Simulation summary

At the rev-vdW-DF2 level, loss of one H from AlH2(N(CH3)3)* to form AlH(N(CH3)3)* and H* on mixed Al/Co-terminated CoAl(110) shows a r(Al···H) of the scissile bond in the transition structure of 2.14 Å, an imaginary frequency of the transition state (magnitude, rigid slab) of 329 cm⁻¹ and a net atomic Bader charges summed over the adsorbate in the transition state of 0.71 e.

At the rev-vdW-DF2 level, the reaction AlH3(N(CH3)3)* → AlH2(N(CH3)3)* + H* on Al-terminated θ-CuAl2(001) precovered with 1.1 acac per nm² (1.83 nm² cell, acac: acetylacetonate) shows a r(Al···H) of the scissile bond in the transition structure of 2.63 Å, an imaginary frequency of the transition state (magnitude, rigid slab) of 182 cm⁻¹, a net atomic Bader charges summed over the adsorbate in the transition state of -0.97 e and a ZPE correction to the forward barrier of -0.07 eV.